At the r2SCAN+rVV10 level, wurtzite-type AlN with lithium substituted on 4.17% and titanium on 8.33% of the cation sites (stress-free, one quasi-random Al42Ti4Li2N48 cell, single domain) (remark: not checked against measurements) shows an elastic modulus C11 of 367 GPa, an elastic modulus C12 of 136 GPa, an elastic modulus C13 of 114 GPa, an elastic modulus C33 of 325 GPa and an elastic modulus C44 of 112 GPa.
According to r2SCAN+rVV10, polar orthorhombic (Pca21) ZrO2 with Gd on 12.5% of the cation sites, Ge on 6.25% of the cation sites and compensating vacancies on 3.12% of the O sites (stress-free, one quasi-random Zr26Gd4Ge2O62 cell, single domain, axis 1 the long one and 3 along the polarization as counted from fluorite) (remark: not checked against measurements; the polar phase is strongly distorted) has an elastic modulus C11 of 297 GPa, an elastic modulus C22 of 363 GPa, an elastic modulus C33 of 346 GPa, an elastic modulus C23 of 118 GPa, an elastic modulus C13 of 99 GPa and an elastic modulus C12 of 119 GPa.
At the r2SCAN+rVV10 level, wurtzite AlN:Zr with 6.25% cation-site substitution and 2.08% of cation sites vacant for charge compensation (stress-free, one quasi-random Al44Zr3N48 cell, single domain) (remark: not checked against measurements) shows an elastic modulus C11 of 369 GPa, an elastic modulus C12 of 143 GPa, an elastic modulus C13 of 112 GPa, an elastic modulus C33 of 319 GPa and an elastic modulus C44 of 114 GPa.
At the r2SCAN+rVV10 level, wurtzite-type GaN with calcium substituted on 8.33% and titanium on 8.33% of the cation sites ((0001) film at -2% biaxial strain, one quasi-random Ga40Ca4Ti4N48 cell, single domain) (remark: not checked against measurements) shows an elastic modulus C11 of 329 GPa, an elastic modulus C12 of 157 GPa, an elastic modulus C13 of 116 GPa, an elastic modulus C33 of 343 GPa and an elastic modulus C44 of 73 GPa.
At the PBEsol level, wurtzite Al<sub>0.75</sub>Sc<sub>0.25</sub>N containing 12.5 at.% indium relative to total cations (stress-free, one quasi-random Al30Sc12In6N48 cell, single domain) (remark: not checked against measurements) shows an elastic modulus C11 of 289 GPa, an elastic modulus C12 of 138 GPa, an elastic modulus C13 of 122 GPa, an elastic modulus C33 of 227 GPa and an elastic modulus C44 of 86 GPa.
According to PBEsol, Ca/O co-substituted wurtzite Al<sub>0.67</sub>Sc<sub>0.33</sub>N (2.08% of cation sites Ca, 2.08% of anion sites O) (stress-free, one quasi-random Al31Sc16CaN47O cell, single domain) (remark: not checked against measurements) has an elastic modulus C11 of 288 GPa, an elastic modulus C12 of 148 GPa, an elastic modulus C13 of 132 GPa, an elastic modulus C33 of 173 GPa and an elastic modulus C44 of 96 GPa.
At the r²SCAN level, polar orthorhombic (Pca21) HfO<sub>2</sub> with Ce on 6.25% of the cation sites ((111) film at -1% biaxial strain, one quasi-random Hf30Ce2O64 cell, single domain, axis 1 the long one and 3 along the polarization as counted from fluorite) (remark: not checked against measurements) shows an elastic modulus C11 of 399 GPa, an elastic modulus C22 of 415 GPa, an elastic modulus C33 of 407 GPa, an elastic modulus C23 of 142 GPa, an elastic modulus C13 of 125 GPa and an elastic modulus C12 of 161 GPa.
At the r2SCAN+rVV10 level, wurtzite-type GaN with scandium on 33.3% of the cation sites, segregated to every second (0001) plane (stress-free, Ga32Sc16N48 cell, single domain) (remark: not checked against measurements) shows an elastic modulus C11 of 289 GPa, an elastic modulus C12 of 131 GPa, an elastic modulus C13 of 121 GPa, an elastic modulus C33 of 261 GPa and an elastic modulus C44 of 67 GPa.
According to r²SCAN, wurtzite Al0.67Sc0.33N with In on 2.08% of the cation sites (stress-free, one quasi-random Al31Sc16InN48 cell, single domain) (remark: not checked against measurements) has an elastic modulus C11 of 308 GPa, an elastic modulus C12 of 146 GPa, an elastic modulus C13 of 131 GPa, an elastic modulus C33 of 212 GPa and an elastic modulus C44 of 100 GPa.
At the PBEsol level, wurtzite GaN with Ca on 16.7% of the cation sites and Hf on 16.7% of the cation sites ((0001) film at 0% biaxial strain, one quasi-random Ga32Ca8Hf8N48 cell, single domain) (remark: not checked against measurements) shows an elastic modulus C11 of 236 GPa, an elastic modulus C12 of 120 GPa, an elastic modulus C13 of 108 GPa, an elastic modulus C33 of 210 GPa and an elastic modulus C44 of 63 GPa.
According to r²SCAN, HfO<sub>2</sub>:Er (Pca2₁, 6.25% cation-site substitution, 1.56% of O sites vacant for charge balance) ((001) film at +2% biaxial strain, one quasi-random Hf30Er2O63 cell, single domain, axis 1 the long one and 3 along the polarization as counted from fluorite) (remark: not checked against measurements) has an elastic modulus C11 of 208 GPa, an elastic modulus C22 of 361 GPa, an elastic modulus C33 of 355 GPa, an elastic modulus C23 of 105 GPa, an elastic modulus C13 of 55 GPa and an elastic modulus C12 of 61 GPa.
According to PBEsol, HfO<sub>2</sub>:Sc (Pca2₁, 12.5% cation-site substitution, 3.12% of O sites vacant for charge balance) ((111) film at +2% biaxial strain, one quasi-random Hf28Sc4O62 cell, single domain, axis 1 the long one and 3 along the polarization as counted from fluorite) (remark: not checked against measurements) has an elastic modulus C11 of 312 GPa, an elastic modulus C22 of 354 GPa, an elastic modulus C33 of 353 GPa, an elastic modulus C23 of 108 GPa, an elastic modulus C13 of 81 GPa and an elastic modulus C12 of 116 GPa.
According to LDA, wurtzite-structure ZnO ((0001) film at +1% biaxial strain, single domain) (remark: not checked against measurements) has an elastic modulus C11 of 219 GPa, an elastic modulus C12 of 134 GPa, an elastic modulus C13 of 119 GPa, an elastic modulus C33 of 218 GPa and an elastic modulus C44 of 40 GPa.
At the PBEsol level, polar orthorhombic (Pca21) HfO2 with Nd on 12.5% of the cation sites and compensating vacancies on 3.12% of the O sites (stress-free, one quasi-random Hf28Nd4O62 cell, single domain, axis 1 the long one and 3 along the polarization as counted from fluorite) (remark: not checked against measurements; the polar phase is strongly distorted) shows an elastic modulus C11 of 302 GPa, an elastic modulus C22 of 387 GPa, an elastic modulus C33 of 374 GPa, an elastic modulus C23 of 134 GPa, an elastic modulus C13 of 93 GPa and an elastic modulus C12 of 126 GPa.
According to PBEsol, polar orthorhombic (Pca21) Hf0.5Zr0.5O2 with Al on 12.5% of the cation sites and Ta on 12.5% of the cation sites (stress-free, one quasi-random Hf12Zr12Al4Ta4O64 cell, single domain, axis 1 the long one and 3 along the polarization as counted from fluorite) (remark: not checked against measurements) has an elastic modulus C11 of 200 GPa, an elastic modulus C22 of 337 GPa, an elastic modulus C33 of 314 GPa, an elastic modulus C23 of 92 GPa, an elastic modulus C13 of 20 GPa and an elastic modulus C12 of 65 GPa.
At the HSE06 level, wurtzite AlN with Ga on 83.3% of the cation sites (stress-free, one quasi-random Ga40Al8N48 cell, single domain) (remark: not checked against measurements) shows an elastic modulus C11 of 373 GPa, an elastic modulus C12 of 135 GPa, an elastic modulus C13 of 99 GPa, an elastic modulus C33 of 403 GPa and an elastic modulus C44 of 103 GPa.